DFT results

| compound | space group | method | result |
|---|---|---|---|
| monoclinic Mn3Cd2O8 | C2/m | Boltzmann equation in r2SCAN+U | share of the lattice thermal conductivity that is tunnelling between modes at 300 K by the Boltzmann equation in r2SCAN+U 3.00 %; mean width of the phonons, as a share of their frequency, in r2SCAN+U at 300 K 1.1 % |
| cubic manganese(II) orthogermanate | Fd-3m | Boltzmann equation in r2SCAN+U | share of the lattice thermal conductivity that is tunnelling between modes at 300 K by the Boltzmann equation in r2SCAN+U 5.00 %; mean width of the phonons, as a share of their frequency, at 300 K by the Boltzmann equation in r2SCAN+U 2.20 % |
| orthorhombic iron(III) titanate | Cmcm | Boltzmann equation in r2SCAN+U | share of the lattice thermal conductivity that is tunnelling between modes at 300 K by the Boltzmann equation in r2SCAN+U 7.59 %; mean width of the phonons, as a share of their frequency, at 300 K by the Boltzmann equation in r2SCAN+U 3.06 % |
| Ag2ZnMnO4 | P2/m | Boltzmann equation in r2SCAN+U | share of the lattice thermal conductivity that is tunnelling between modes at 300 K by the Boltzmann equation in r2SCAN+U 2.00 %; mean width of the phonons, as a share of their frequency, in r2SCAN+U at 300 K 1.5 % |
| tetragonal MoMg2O4 | P4_122 | Boltzmann equation in r2SCAN+U | share of the lattice thermal conductivity that is tunnelling between modes at 300 K by the Boltzmann equation in r2SCAN+U 4.00 %; mean width of the phonons, as a share of their frequency, at 300 K by the Boltzmann equation in r2SCAN+U 0.90 % |
| monoclinic PtCoNd2O6 | P2_1/c | Boltzmann equation in r2SCAN+U | share of the lattice thermal conductivity that is tunnelling between modes at 300 K by the Boltzmann equation in r2SCAN+U 6.21 %; mean width of the phonons, as a share of their frequency, at 300 K by the Boltzmann equation in r2SCAN+U 2.14 % |
| SrFe(PO4)F2 | P21/c | Boltzmann equation in r2SCAN+U | share of the lattice thermal conductivity that is tunnelling between modes at 300 K by the Boltzmann equation in r2SCAN+U 37.07 %; mean width of the phonons, as a share of their frequency, in r2SCAN+U at 300 K 3.6 % |
| triclinic NiGeO2 | P1 | Boltzmann equation in r2SCAN+U | share of the lattice thermal conductivity that is tunnelling between modes at 300 K by the Boltzmann equation in r2SCAN+U 12.83 %; mean width of the phonons, as a share of their frequency, at 300 K by the Boltzmann equation in r2SCAN+U 5.10 % |
| ilmenite-type zinc tin trioxide | R-3 | Boltzmann equation in r2SCAN+U | share of the lattice thermal conductivity that is tunnelling between modes at 300 K by the Boltzmann equation in r2SCAN+U 5.00 %; ratio of the lattice thermal conductivity in r2SCAN+U at 300 K in the best direction to that in the worst 1.28; lattice thermal conductivity in r2SCAN+U at 300 K in the worst direction 5.91 W/(m K); mean width of the phonons, as a share of their frequency, in r2SCAN+U at 300 K 2.3 %; mean lattice thermal conductivity at 300 K by the Boltzmann equation in r2SCAN+U 7.01 W/(m K) |
| monoclinic W2SrO6 | C2/m | Boltzmann equation in r2SCAN+U | share of the lattice thermal conductivity that is tunnelling between modes at 300 K by the Boltzmann equation in r2SCAN+U 4.63 %; mean width of the phonons, as a share of their frequency, in r2SCAN+U at 300 K 2.1 % |
| olivine-type lithium cobalt arsenate | - | Boltzmann equation in r2SCAN+U | share of the lattice thermal conductivity that is tunnelling between modes at 300 K by the Boltzmann equation in r2SCAN+U 21.84 %; mean width of the phonons, as a share of their frequency, at 300 K by the Boltzmann equation in r2SCAN+U 6.83 % |
| farringtonite-type Co3(PO4)2 | P21/c | Boltzmann equation in r2SCAN+U | share of the lattice thermal conductivity that is tunnelling between modes at 300 K by the Boltzmann equation in r2SCAN+U 8.82 %; mean width of the phonons, as a share of their frequency, at 300 K by the Boltzmann equation in r2SCAN+U 2.17 % |
| monoclinic Zr2MnO6 | C2/m | Boltzmann equation in r2SCAN+U | share of the lattice thermal conductivity that is tunnelling between modes at 300 K by the Boltzmann equation in r2SCAN+U 3.19 %; mean width of the phonons, as a share of their frequency, at 300 K by the Boltzmann equation in r2SCAN+U 1.68 % |
| spinel nickel orthogermanate | - | Boltzmann equation in r2SCAN+U+rVV10 | share of the lattice thermal conductivity that is tunnelling between modes at 300 K by the Boltzmann equation in r2SCAN+U 1.00 %; mean width of the phonons, as a share of their frequency, at 300 K by the Boltzmann equation in r2SCAN+U 0.90 % |
| trigonal V2Ga4O9 | P-3c1 | Boltzmann equation in r2SCAN+U | share of the lattice thermal conductivity that is tunnelling between modes at 300 K by the Boltzmann equation in r2SCAN+U 16.85 %; mean width of the phonons, as a share of their frequency, at 300 K by the Boltzmann equation in r2SCAN+U 2.94 % |
| monoclinic CrLaPO6 | Cc | Boltzmann equation in r2SCAN+U | share of the lattice thermal conductivity that is tunnelling between modes at 300 K by the Boltzmann equation in r2SCAN+U 13.82 %; mean width of the phonons, as a share of their frequency, in r2SCAN+U at 300 K 2.7 % |
| triclinic V4LiO10 | P1 | Boltzmann equation in r2SCAN+U | share of the lattice thermal conductivity that is tunnelling between modes at 300 K by the Boltzmann equation in r2SCAN+U 28.83 %; mean width of the phonons, as a share of their frequency, in r2SCAN+U at 300 K 6.4 % |
| orthorhombic VMgO3 | Cmcm | Boltzmann equation in r2SCAN+U | share of the lattice thermal conductivity that is tunnelling between modes at 300 K by the Boltzmann equation in r2SCAN+U 2.51 %; mean width of the phonons, as a share of their frequency, at 300 K by the Boltzmann equation in r2SCAN+U 1.63 % |
| Ca6YMn(BO3)6 | P-1 | Boltzmann equation in r2SCAN+U | share of the lattice thermal conductivity that is tunnelling between modes at 300 K by the Boltzmann equation in r2SCAN+U 55.54 %; mean width of the phonons, as a share of their frequency, at 300 K by the Boltzmann equation in r2SCAN+U 5.84 % |
| schafarzikite-type NiSb2O4 | - | Boltzmann equation in r2SCAN+U | share of the lattice thermal conductivity that is tunnelling between modes at 300 K by the Boltzmann equation in r2SCAN+U 9.64 %; mean width of the phonons, as a share of their frequency, at 300 K by the Boltzmann equation in r2SCAN+U 2.02 % |
| ZnMnSn2O6 | R3 | Boltzmann equation in r2SCAN+U | share of the lattice thermal conductivity that is tunnelling between modes at 300 K by the Boltzmann equation in r2SCAN+U 5.11 %; mean width of the phonons, as a share of their frequency, at 300 K by the Boltzmann equation in r2SCAN+U 2.25 % |
| spinel magnesium cobaltite | - | Boltzmann equation in r2SCAN+U | share of the lattice thermal conductivity that is tunnelling between modes at 300 K by the Boltzmann equation in r2SCAN+U 1.60 %; ratio of the best direction's lattice thermal conductivity to the worst's at 300 K by the Boltzmann equation in r2SCAN+U 1.00; lattice thermal conductivity in its worst direction at 300 K by the Boltzmann equation in r2SCAN+U 68.74 W/(m K); mean width of the phonons, as a share of their frequency, at 300 K by the Boltzmann equation in r2SCAN+U 0.38 %; mean lattice thermal conductivity in r2SCAN+U at 300 K 68.7 W/(m K) |
| monoclinic MoSi2O6 | C2/c | Boltzmann equation in r2SCAN+U | share of the lattice thermal conductivity that is tunnelling between modes at 300 K by the Boltzmann equation in r2SCAN+U 10.00 %; mean width of the phonons, as a share of their frequency, at 300 K by the Boltzmann equation in r2SCAN+U 2.10 % |
| triclinic V2Si2O7 | P-1 | Boltzmann equation in r2SCAN+U | share of the lattice thermal conductivity that is tunnelling between modes at 300 K by the Boltzmann equation in r2SCAN+U 6.00 %; mean width of the phonons, as a share of their frequency, at 300 K by the Boltzmann equation in r2SCAN+U 2.20 % |
| rhombohedral neodymium iron borate | R32 | Boltzmann equation in r2SCAN+U | share of the lattice thermal conductivity that is tunnelling between modes at 300 K by the Boltzmann equation in r2SCAN+U 14.89 %; mean width of the phonons, as a share of their frequency, in r2SCAN+U at 300 K 2.2 % |
| CuGeO3 | R-3 | Boltzmann equation in r2SCAN+U | share of the lattice thermal conductivity that is tunnelling between modes at 300 K by the Boltzmann equation in r2SCAN+U 13.00 %; mean width of the phonons, as a share of their frequency, at 300 K by the Boltzmann equation in r2SCAN+U 1.70 % |
| triclinic ferrous dithionate | P-1 | Boltzmann equation in r2SCAN+U | share of the lattice thermal conductivity that is tunnelling between modes at 300 K by the Boltzmann equation in r2SCAN+U 15.05 %; mean width of the phonons, as a share of their frequency, in r2SCAN+U at 300 K 3.8 % |
| triclinic CuY2Ge4O12 | P-1 | Boltzmann equation in r2SCAN+U | share of the lattice thermal conductivity that is tunnelling between modes at 300 K by the Boltzmann equation in r2SCAN+U 11.94 %; mean width of the phonons, as a share of their frequency, in r2SCAN+U at 300 K 2.2 % |
| monoclinic CuGa2Se4O12 | P2_1/c | Boltzmann equation in r2SCAN+U+rVV10 | share of the lattice thermal conductivity that is tunnelling between modes at 300 K by the Boltzmann equation in r2SCAN+U 15.00 %; mean width of the phonons, as a share of their frequency, in r2SCAN+U with dispersion forces at 300 K 2.3 % |
| trigonal VZrCl6 | P-31c | Boltzmann equation in r2SCAN+U+rVV10 | share of the lattice thermal conductivity that is tunnelling between modes at 300 K by the Boltzmann equation in r2SCAN+U 7.00 %; mean width of the phonons, as a share of their frequency, in r2SCAN+U with dispersion forces at 300 K 1.8 % |
| monoclinic MoGaO3 | C2/c | Boltzmann equation in r2SCAN+U | share of the lattice thermal conductivity that is tunnelling between modes at 300 K by the Boltzmann equation in r2SCAN+U 2.62 %; mean width of the phonons, as a share of their frequency, at 300 K by the Boltzmann equation in r2SCAN+U 1.07 % |
| orthorhombic MoCa2O4 | Pbca | Boltzmann equation in r2SCAN+U | share of the lattice thermal conductivity that is tunnelling between modes at 300 K by the Boltzmann equation in r2SCAN+U 10.89 %; mean width of the phonons, as a share of their frequency, in r2SCAN+U at 300 K 2.0 % |